Simulation summary

Task: estimate the PET-MAD-S 1.6 (machine-learned potential) result for ScIrGa (space group P-6m2).
Answer: lowest zone-centre optic mode frequency (negative when imaginary) 106.5 cm-1

Task: estimate the DFT-PBEsol result for Ca2Co2BSi (space group Immm) (-1% biaxial strain in the (100) plane).
Answer: lowest zone-centre optic mode frequency (negative when imaginary) 95.09 cm-1

Q: What does SevenNet-l3i5 (machine-learned potential) give for the Pd-Li compound Pd5Li (space group Cmmm)?
A: The lowest zone-centre optic mode frequency (negative when imaginary) is 109.6 cm-1.

Task: estimate the PET-OMat-S (machine-learned potential) result for the Mn-Pt compound MnPt5 (space group Cmmm) (-2% biaxial strain in the (010) plane).
Answer: lowest zone-centre optic mode frequency (negative when imaginary) 86.49 cm-1